Formula & Symmetry & System & Method & a_iso(¹¹B) [MHz] & A_dip(¹¹B) (A∥ = A_iso + 2A_dip) [MHz] & CQ(¹¹B) [MHz] & net spin within the atom's Voronoi cell [electrons] \\
\hline
h-boron nitride & #194 & N–vacancy complex (N_B–V_B), at the measured lattice, charge 0, spin 1/2, about Cs symmetry, nucleus: B with 3 N at 1.39 to 1.49 Å, 1.39 Å from the atom with the most spin & DD-PBE0 on HSE06 geometries & 9.29 & 6.02 & 3.39 & 0.013 \\
sinoite (disilicon dinitride oxide) & - & B–O complex (B_Si–O_N), charge +1, spin 1/2, about C1 symmetry, nucleus: B with 1 O at 1.35 Å and 2 N at 1.44 to 1.55 Å, part of the defect, 1.55 Å from the atom with the most spin & DD-PBE0 on HSE06 geometries & -23.8 & 2.93 & 3.52 & -0.011 \\